Simulation summary

Compound & Symmetry & System & Theory & Remark & Result \\
\hline
SrTaNO$_{2}$ & P4mm & $\mathrm{S_{N}}$, 1 in 6 & r²SCAN+rVV10 & - & substitution energy 0.39 eV \\
Sc$_{4}$SnS$_{3}$ (scandium tin sulfide) & Cmmm & - & hybrid DFT (HSE06) & - & volume 19.4 Å³/atom \\
Ni2CuAl3 & P4/mmm & (110) surface, 8.2 Å film & DFT (PBEsol) & - & work function Φ 4.76 eV \\
RuNi$_{2}$Cu intermetallic & P$\bar{6}$m2 & $\mathrm{Va_{Ni}}$[0], 36-atom cell, from the pure elements & DFT (r2SCAN) & - & formation energy 1.56 eV \\
La3Ni7Cu2 & C2/m & - & DFT (PBEsol) & doubtful: it relaxed to a cell whose proportions differ from the given one's by over 8% & DOS near E$_{F}$ (about ±0.4 eV) 0.653 states/eV per atom; VRH shear modulus G 40.10 GPa; aggregate Young's modulus Y (VRH) 108.9 GPa; elastic constant C$_{11}$ 187.5 GPa; elastic constant C$_{12}$ 108.9 GPa; elastic constant C$_{13}$ 88.28 GPa \\
Cu$_{2}$Bi$_{2}$HfO$_{4}$S$_{2}$ & Fmmm & - & SevenNet-l3i5 (machine-learned potential) & - & volume 14.5 Å³/atom \\
Pd$_{2}$Au$_{3}$Sn$_{2}$ intermetallic & C2/m & (001)-oriented surface, 7.7 Å film & DFT (PBEsol) & - & calculated energy band gap 0.00 eV \\
Cu$_{2}$CdI$_{4}$ (copper cadmium iodide) & Fmm2 & - & GFN1-xTB (tight binding) & - & electron effective mass m* 0.33 mₑ \\
LaMn4Al8 & C2/m & Pb substituting for Al (10-fold site), 1 in 16 & DFT (r2SCAN) & not the ground state & DOS near E$_{F}$ (about ±0.4 eV) 0.522 states/eV per atom; near-E$_{F}$ spin polarization -36.69 %; net μ$_{spin}$ per cell 23.34 Bohr magnetons; highest spin magnetic moment among all atomic sites 3.221 Bohr magnetons \\
BaSrMgTaO$_{6}$ & F$\bar{4}$3m & $\mathrm{Mg_{Sr}}$[0], 40-atom cell, from the pure elements & DFT (r2SCAN) & - & formation energy 2.70 eV \\
Ta$_{5}$Mo$_{3}$ intermetallic & P4/mmm & $\mathrm{Mo_{Ta}}$[0] (site 3 of 3), 32-atom cell & DFT (r2SCAN) & - & DOS near E$_{F}$ (about ±0.4 eV) 0.852 states/eV per atom \\
Cu$_{4}$GaTe$_{5}$ (copper gallium telluride) & R3m & (11$\bar{2}$0)-oriented surface, 8.3 Å film & r²SCAN+SOC & doubtful: it includes the strain energy of another functional's geometry & E$_{surf}$ 0.38 J m⁻² \\
Sc$_{4}$AsPSe$_{2}$ & P2/m & - & r²SCAN+D3(BJ) & - & DOS near E$_{F}$ (about ±0.4 eV) 0.399 states/eV per atom \\
Co$_{4}$Cu$_{5}$ intermetallic & I4/mmm & - & mBEEF & - & DOS near E$_{F}$ (about ±0.4 eV) 0.724 states/eV per atom; near-E$_{F}$ spin polarization -62.41 %; highest spin magnetic moment among all atomic sites 1.901 Bohr magnetons \\
MoSeTe & Imm2 & sheet, 2 layers & hybrid DFT (HSE06) & - & calculated smallest direct gap 1.533 eV \\
TlSnCl$_{3}$ (thallium tin chloride) & R$\bar{3}$ & $\mathrm{Tl_{Sn}}$[0], 30-atom cell & r²SCAN+rVV10 & - & net μ$_{spin}$ per cell 1 Bohr magnetons; highest spin magnetic moment among all atomic sites 0.290 Bohr magnetons \\
stannite-type Cu2HgSnTe4 & - & Re-for-Hg substitution, 1 of 4 replaced & r²SCAN+D3(BJ) & doubtful: the moment doesn't fit the electron count, so bands are partly filled on this k-mesh & net μ$_{spin}$ per cell 0.630 Bohr magnetons; highest spin magnetic moment among all atomic sites 0.376 Bohr magnetons \\
Zr$_{3}$Sn intermetallic & Pmmn & - & DFT (PBEsol) & - & formation energy per atom -0.40 eV per atom \\
TaCoNiSi$_{3}$ (tantalum cobalt nickel silicide) & R3m & - & r²SCAN+SOC & - & DOS near E$_{F}$ (about ±0.4 eV) 0.216 states/eV per atom \\
La2VRh3As4 & P-4m2 & neutral La vacancy, 30-atom cell & DFT (r2SCAN) & - & DOS near E$_{F}$ (about ±0.4 eV) 0.497 states/eV per atom; near-E$_{F}$ spin polarization 3.47 %; net μ$_{spin}$ per cell 6.488 Bohr magnetons; highest spin magnetic moment among all atomic sites 2.196 Bohr magnetons \\
SrCo4Ge6 & - & (001) film, about 8 Å thick (on the ordered crystal's own axes), with Si for the outermost Ge & hybrid DFT (HSE06) & - & calculated energy band gap 0.20 eV \\
tetragonal perovskite PbTiO$_{3}$ & - & $\mathrm{As_{Ti}}$, 1 in 8 & WC & - & net μ$_{spin}$ per cell 1 Bohr magnetons; highest spin magnetic moment among all atomic sites 0.265 Bohr magnetons \\
MgCN$_{2}$ & Pnma & (010)-oriented surface, 4.9 Å film & DFT (PBEsol) & - & E$_{surf}$ 0.81 J m⁻² \\
In$_{4}$AlP$_{2}$Sb$_{3}$ & P1 & $\mathrm{Va_{Sb}}$[0] (site 3 of 3), 30-atom cell, from the pure elements & PBEsol+D3(BJ) & doubtful: it includes the strain energy of another functional's geometry & formation energy 2.47 eV \\